Calculated properties

At the HSE06 on r²SCAN geometries level, an In atom (bonded to 6 O; 3.73 Å from the defect) at an O vacancy holding one H (charge +1; as H on metal; the missing O was bonded to 2 In and 2 Ga; nearest metals Ga at 1.9 Å, In at 2.2 Å, Ga at 2.6 Å, In at 2.8 Å and In at 3.5 Å) in a-InGaZnO4 (cooling rate 270 K/ps) (remark: such values missed their lab check, which had only other elements; a learned potential made the glass; the sign means little, as η is near 1) shows a QCC C_Q for In-115 of -260 MHz. At the r²SCAN+rVV10 level, tetragonal (P42/nmc) ZrO2 doped with Si on 3.12% of the cation sites, plus uncompensated vacancies on 1.56% of the O sites (σ = 0, single SQS configuration, Zr31SiO63) shows a ρ of 6.018 g/cc and an ω_eff of the polar phonons of 232 1/cm. According to r²SCAN + Boltzmann transport with a constant relaxation time, LaOs2Si2 (I4/mmm) (r2SCAN structure) (remark: this method missed its lab check on Hall coefficients for a constant mean free path; so anisotropic that a polycrystal's value can lie far from the mean) has a low-field ordinary Hall constant at 295 K for a field applied along the a direction (positive if hole-like) of 4.11 ×10⁻¹⁰ m³/C, an ordinary part of the weak-field Hall coefficient at 295 K for H//c (R_H < 0 if electron-like) of 4.05 ×10⁻¹⁰ m³/C and an ordinary R_H at 295 K (low-field limit, directional average, negative if electron-like) of 4.09 ×10⁻¹⁰ m³/C. At the r²SCAN level, the Al–Ge complex (Al_Si–Ge_Si) in diamond cubic Si (Fd-3m) (q = -1) (remark: such values missed their lab check; one k-point can split like atoms by about 0.3 eV; the frozen core may make Si's shifts 10 to 20% too large) shows a mean Si 2p BE shift vs. defect-free bulk in the initial-state approximation (3 atoms 3.0 Å from the defect centre, lower-valued of 2 groups at this distance) of -0.85 eV, a silicon 2p initial-state chemical shift in binding energy, referenced to the perfect lattice and averaged over the 3 atoms in the higher-valued of 2 distinct sets lying 3.0 Å from the centre of the defect of -0.29 eV, a mean Si 2p BE shift vs. defect-free bulk in the initial-state approximation (2 atoms 4.0 Å from the defect centre, lower-valued of 2 groups at this distance) of -0.32 eV, a silicon 2p initial-state chemical shift in binding energy, referenced to the perfect lattice and averaged over the 2 atoms in the higher-valued of 2 distinct sets lying 4.0 Å from the centre of the defect of -0.25 eV, a mean Si 2p BE shift vs. defect-free bulk in the initial-state approximation (3 atoms 4.9 Å from the defect centre, lower-valued of 2 groups at this distance) of -0.32 eV and a silicon 2p initial-state chemical shift in binding energy, referenced to the perfect lattice and averaged over the 3 atoms in the higher-valued of 2 distinct sets lying 4.9 Å from the centre of the defect of -0.26 eV. According to r²SCAN, the nearest metal to an H on metal at interstitial H (charge -1) in amorphous multicomponent oxide with In, Ga and Zn cations in a mole ratio of 2:1:1 (remark: such values missed their lab check; a learned potential made the glass; some sites include a lasting rearrangement of the glass; most sites probably have a lower form) has a ⁷¹Ga QCC magnitude (C_Q), max. of 7 sites where the metal is Ga of 28.9 MHz, a site-to-site variation (1σ) in the magnitude of the ⁷¹Ga nuclear quadrupole coupling constant C_Q among 7 gallium sites of 9.6 MHz, a size of the quadrupole coupling C_Q of ⁷¹Ga (mean over the 3 sites where it's bonded to 3 O and 1 H) of 23.6 MHz and a size of the quadrupole coupling C_Q of ⁷¹Ga (mean over the 4 sites where it's bonded to 4 O and 1 H) of 10.5 MHz. According to r²SCAN+rVV10, one Li atom on a free-standing pristine WSe2 monolayer with the trigonal prismatic 1H structure (at the site where it adsorbs) (remark: this method missed its lab check) has a vertical distance from the sheet midplane of 3.16 angstrom. At the r²SCAN+rVV10 level, bis(2,4-dimethylpentadienyl)ruthenium adsorbed on a full inhibitor layer of bis(dimethylamino)dimethylsilane (bound by SiMe2(NMe2)2 + H* → SiC4H12N* + C2H7N; 2.1 per nm²) on amorphous SiO2 with 4.1 OH per nm² (1.45 nm² cell) (remark: not checked against measurements; one patch of a glass that a learned potential made; the slab has a lower form) shows a non-dissociative adsorption energy (negative if bound) of -0.87 eV. At the transition-state theory on HSE06-D3(BJ)//r²SCAN+rVV10 level, the reaction Ru(tmm)(CO)3 → Ru(tmm)(CO)2* + CO (Ru(tmm)(CO)3 = tricarbonyl(trimethylenemethane)ruthenium) at a full inhibitor layer of 3-hexyne (bound by hexyne + H* → C6H11*; 2.8 per nm²) on Cu2O(100) with bridging OH at an areal density of 5.6/nm², standing in for copper's native oxide (A = 1.43 nm², P = 10 Pa) (remark: not checked against measurements; a higher saddle may lie on the way; an unconfirmed saddle; the separated products may be too high; with estimated vibrations) shows a log10 of the net rate per site in s⁻¹ at 150 °C, for this reaction in the absence of competing ones of -30.4, a log10 of the net rate per site in s⁻¹ at 250 °C, for this reaction in the absence of competing ones of -24.6 and a log10 of the net rate per site in s⁻¹ at 350 °C, for this reaction in the absence of competing ones of -20.7. According to RPBE//rev-vdW-DF2, CCHCCHCHCC on Ru(0001) with 7.9 preadsorbed O atoms per nm² (lateral cell area: 1.02 nm²) (remark: the same calculation in rev-vdW-DF2 missed its lab check on clean surfaces) has an E_form using CH4 gas and H2 gas as references of 12.13 eV and an adsorption energy relative to that on the clean surface (positive = destabilized) of 2.59 eV. According to LAK on r²SCAN geometries, an In atom (bonded to 5 O; 3.12 Å from the defect) at an O vacancy holding two H (charge 0; as two H on metals; the missing O was bonded to 1 In, 1 Ga and 1 Zn; nearest metals Ga at 2.2 Å, Zn at 2.2 Å, In at 2.3 Å, Zn at 3.3 Å and Zn at 3.5 Å) in amorphous multicomponent oxide with In, Ga and Zn cations in a mole ratio of 1:3:6 (remark: such values missed their lab check, which had only other elements; a learned potential made the glass) has a QCC C_Q for In-115 of 271 MHz. According to DFT-LDA, m-phase ZrO2 (P21/c) containing magnesium at 3.12% and niobium at 6.25% of all cations (σ = 0, single SQS configuration, Zr29Nb2MgO64) (remark: not checked against measurements) has an average high-frequency dielectric constant ε_∞ of 5.37. At the r²SCAN-D4/SMD//B3LYP-D4 level, the cleavage of the Si–F bond in the Si(SiH3)3–F cluster model of halogen-etched silicon by OH⁻ in aqueous solution (plus 6 explicit H2O, etchant conc. 1 M, proceeding associatively) (remark: this method missed its lab check; rough, as its top isn't a saddle) shows a Δ‡G at 25 °C (greatest increase from the reactants or any preceding local minimum) of 23.9 kJ mol⁻¹ and a log10 of the Eyring rate constant per bond (s⁻¹) at 25 °C and 1 M etchant of 8.6. At the ωB97X-D3(BJ) level, gaseous MnI3⁻ (sextet, anion of: manganese triiodide) shows a distance from central Mn to ligand I of 2.610 angstrom and an iodine–manganese–iodine angle of 120 deg. According to ωB97M-V/SMD//B3LYP-D4, the Ge(GeH3)(OH)2-GeH3 + H3PO4 reaction in water (Ge-Ge cleavage, Ge cluster model) (plus 3 explicit H2O, etchant conc. 1 M, proceeding associatively) (remark: this method missed its lab check; ωB97M-V's barriers for Ge and SiGe are far above those from measured etch rates) has a Δ‡G at 25 °C (greatest increase from the reactants or any preceding local minimum) of 143.1 kJ mol⁻¹, a log10 of the Eyring rate constant per bond (s⁻¹) at 25 °C and 1 M etchant of -12.3 and an Eyring log(k_2/M⁻¹ s⁻¹) per bond at 25 °C and infinite dilution of -12.3. According to r²SCAN-D4//ωB97X-D3(BJ), F⁻ formation from gaseous CFCl2 by electron-induced ion-pair dissociation, leaving CCl2⁺ (remark: not checked against measurements) has a 0 K thermochemical threshold energy of 10.01 eV. According to RPBE, the (30-34) symmetric tilt boundary about the [1-210] axis in hexagonal close-packed Re (remark: not checked against measurements; the work of separation may be too high; may not be converged; may depend on the cell's size) has a work of separation of 5.15 J m⁻².